First-principles data

Q: What does r²SCAN+U give for post-perovskite Fe2O3 (space group Cmcm)?
A: The calculated band gap is 1.6 eV.
In experiments on Fe2O3 (R-3c), the band gap is 2.3 eV (approximate).